Calculated properties

We ran r²SCAN+U on CoCrSbO6 (P42nm) and found that its high-frequency edge of the phonon DOS is 788 1/cm, its mean vibrational frequency is 428 1/cm, its Debye temperature from the first moment of the phonon density of states is 820 K, its maximum phonon gap width Δω_max is 34 1/cm, its zero-point vibrational energy is 79.5 meV/atom and its constant-volume specific heat capacity at 298 K is 0.478 J/(g K).
We ran r²SCAN+U on ZnNiF6 (R-3) and found that its high-frequency edge of the phonon DOS is 691 1/cm, its zone-center wavenumber νLO of the highest longitudinal mode is 685 1/cm, its mean vibrational frequency is 325 1/cm, its Debye temperature from the first moment of the phonon density of states is 623 K, its maximum phonon gap width Δω_max is 123 1/cm and its zero-point vibrational energy is 60.4 meV/atom.